formula  symmetry  case  functional  remark  result
Sr$_2$Rh$_3$Ir$_2$B$_4$  Fmmm  spin-orbit: if heavy  Eliashberg theory (on r2SCAN's linear response, with PBEsol's spin-orbit correction)  -  superconducting T$_c$ within the isotropic approximation to Eliashberg theory 10.6 K; anisotropic Migdal–Eliashberg critical temperature T$_c$ (r²SCAN, SOC-corrected where applicable) 14.4 K; λ$_{ep}$ 0.82; Allen-Dynes logarithmic average frequency ω$_{ln}$ (r2SCAN, any SOC correction included) 25.4 meV; r2SCAN electronic specific heat coefficient γ, including any spin-orbit correction 20.92 mJ/(mol K²); London magnetic penetration depth of the defect-free crystal (r2SCAN plus any SOC correction) 88 nm
CsNaSn$_2$Sb$_2$  P3m1  -  r2SCAN+rVV10  -  bulk modulus B 26 GPa
ZrCoIn  P-62m  -  r²SCAN  the magnetic order is undecided  magnetic moment per atom 0.12 μ_B/atom
Ba$_3$W$_2$O$_9$  R-3c  -  r²SCAN  -  magnetic moment per atom 0.00 μ_B/atom
Li2HfTa2Ir3Ga2As  Imm2  -  HSE  -  computed energy band gap 1.56 eV
FrPaO3  Fd-3m  -  r²SCAN  -  formation enthalpy -3.25 eV atom⁻¹
TiSCl  Pmmn  wavelength: 633, thickness: 10  r2SCAN, for the best-conducting or the mean polarisation  -  lowest plasmon energy for the most conductive or the average polarisation 1.85 eV
Hg$_3$GeTe$_5$  C222$_1$  -  r2SCAN+rVV10  -  bulk modulus B 31 GPa
AcAlN$_2$  P2$_1$/c  -  HSE  -  magnetic moment per atom 0.00 μ_B/atom
AlSnO3  P-31m  temperature: 300  Boltzmann equation in PET-MAD, on a structure that the potential relaxed and DFT didn't  -  directionally averaged lattice contribution to the thermal conductivity at 300 K (MLFF + BTE) 17.26 W/m-K; highest principal lattice thermal conductivity at 300 K from the Peierls–Boltzmann equation with a machine-learned force field 19.37 W/m-K; lattice thermal conductivity along the least conductive direction at 300 K (BTE, machine-learned potential) 13.04 W/m-K; ratio of κ$_L$ along the most conductive direction to that along the least conductive at 300 K (Boltzmann transport, ML interatomic potential) 1.49; MLIP-BTE average κ$_{lat}$ at 300 K with no isotope scattering 17.55 W/m-K; MLIP-BTE average phonon linewidth normalized by frequency at 300 K 1.30 %
CsAgSiTe$_3$  Cmme  -  r2SCAN+rVV10  -  formation enthalpy -0.42 eV atom⁻¹
Ba$_{15}$SrBi$_8$Al$_8$O$_{48}$  F-43m  -  r²SCAN  -  volume per atom 13.4 Å^3/atom
Hf2BTe  P63/mmc  -  r2SCAN+rVV10  -  modulus of rigidity (G) 96 GPa; elastic modulus (E) 232 GPa
Pb$_2$UO$_2$(PO$_4$)$_2$  P-1  -  HSE  -  computed energy band gap 3.86 eV
Sn$_5$S$_6$  C2/m  -  r2SCAN+rVV10  -  magnetic moment per atom 0.00 μ_B/atom
Zn3WN4  Pmn21  -  Boltzmann equation in r2SCAN  -  relative coherence contribution to the lattice thermal conductivity at 300 K (r2SCAN) 0.00 %; max-to-min anisotropy ratio of the phonon thermal conductivity at 300 K from r²SCAN BTE calculations 1.24; smallest principal value of the lattice thermal conductivity tensor at 300 K from the Boltzmann transport equation with r²SCAN 33.02 W/m-K; mean phonon Γ/ω (r2SCAN, 300 K) 0.6 %; lattice thermal conductivity (κ$_{xx}$ + κ$_{yy}$ + κ$_{zz}$)/3 at 300 K (r2SCAN, BTE) 37.00 W/m-K
Fe$_2$CoAs$_2$P$_4$  Pbca  -  HSE  -  computed smallest valence-to-conduction band separation at the same k-point 1.57 eV
KVCl$_6$  I-4  (100) face  r2SCAN+rVV10  -  γ$_{surf}$ 0.15 J/m^2
RbCuGeS$_3$  P4cc  (100) face  r²SCAN  -  γ$_{surf}$ 0.17 J/m^2
La$_2$Ta$_3$O$_8$S$_2$  Pnnm  -  r²SCAN  -  magnetic moment per atom 0.00 μ_B/atom
Ta$_3$SiO$_6$  R-3m  -  HSE  -  computed smallest valence-to-conduction band separation at the same k-point 1.48 eV
Sr$_3$ON$_4$  I4/mmm  -  r2SCAN+rVV10  -  modulus of rigidity (G) 37 GPa; elastic modulus (E) 96 GPa
Cs$_2$TlGaTe$_4$  C2/c  temperature: 300  Boltzmann equation in PET-MAD, on a structure that the potential relaxed and DFT didn't  -  off-diagonal fraction κ$_{OD}$/κ$_L$ at 300 K (phonon Boltzmann transport, MLFF) 44.63 %; τ$_{4ph}$⁻¹/τ$_{tot}$⁻¹ for heat-carrying phonons at T = 300 K (machine-learned potential, Boltzmann equation) 14.5 %; MFP below which phonons contribute 50% of κ$_{lat}$ at 300 K (ML potential, BTE) 17.9 nm; phonon thermal conductivity along a at 300 K from the BTE with MLIP force constants 0.24 W/m-K; bb component of the lattice thermal conductivity tensor at 300 K (BTE with MLIP force constants) 0.23 W/m-K; c-axis lattice thermal conductivity at 300 K from the Boltzmann transport equation with a machine-learned potential 0.18 W/m-K
Gd2YH3O3  Imm2  -  r²SCAN  -  crystallographic density D$_x$ 6.62 g/cc; decomposition energy ΔE$_d$ (compound minus competing phases) 1 meV atom⁻¹; E$_{coh}$ 5.52 eV atom⁻¹